tetragonal BaTiO3(001) thin film (space group P4mm) with vanadium (001) top and bottom electrodes shorted together, 16 cation planes thick, ending in TiO2 below and BaO above, bcc V strained to fit the film, abrupt single-domain model, polarized away from the top interface, planes counted from the interface that the polarization points away from by r2SCAN+rVV10 (remark: not checked against measurements; the electrode is strained by up to 5.9%) → out-of-plane polar cation-anion offset in cation plane 7 0.14 Å, out-of-plane polar cation-anion offset in cation plane 8 0.15 Å, out-of-plane polar cation-anion offset in cation plane 9 0.13 Å, out-of-plane polar cation-anion offset in cation plane 10 0.15 Å, out-of-plane polar cation-anion offset in cation plane 11 0.12 Å, out-of-plane polar cation-anion offset in cation plane 12 0.14 Å
tetragonal BaTiO3(001) thin film (space group P4mm) with platinum (001) top and bottom electrodes shorted together, 17 cation planes thick, ending in TiO2, at -2% biaxial strain, fcc Pt strained to fit the film, abrupt single-domain model, planes counted from the interface that the polarization points away from by r2SCAN+rVV10 (remark: not checked against measurements) → out-of-plane polar cation-anion offset in cation plane 7 0.17 Å, out-of-plane polar cation-anion offset in cation plane 8 0.16 Å, out-of-plane polar cation-anion offset in cation plane 9 0.17 Å, out-of-plane polar cation-anion offset in cation plane 10 0.16 Å, out-of-plane polar cation-anion offset in cation plane 11 0.17 Å, out-of-plane polar cation-anion offset in cation plane 12 0.16 Å
a shorted capacitor of tetragonal (P4mm) BaTiO3 (001) between Ir-ended IrAl(001) electrodes, 16 cation planes thick, ending in TiO2 below and BaO above, CsCl-type IrAl strained to fit the film, abrupt single-domain model, polarized toward the top interface, planes counted from the interface that the polarization points away from by r2SCAN+rVV10 (remark: not checked against measurements; the electrode is strained by up to 6.2%) → out-of-plane polar cation-anion offset in cation plane 7 0.16 Å, out-of-plane polar cation-anion offset in cation plane 8 0.14 Å, out-of-plane polar cation-anion offset in cation plane 9 0.16 Å, out-of-plane polar cation-anion offset in cation plane 10 0.14 Å, out-of-plane polar cation-anion offset in cation plane 11 0.16 Å, out-of-plane polar cation-anion offset in cation plane 12 0.14 Å
(0001)-oriented wurtzite Al0.67Sc0.33N between short-circuited silicon-terminated NiSi2(111) electrodes, 8 cation planes thick, ordered alloy with zigzag chains of the rarer cation, fluorite-type NiSi2 strained to fit the film, abrupt single-domain model, planes counted from the interface that the polarization points away from by r2SCAN+rVV10 (remark: not checked against measurements) → out-of-plane polar cation-anion offset in cation plane 7 0.50 Å, out-of-plane polar cation-anion offset in cation plane 8 0.55 Å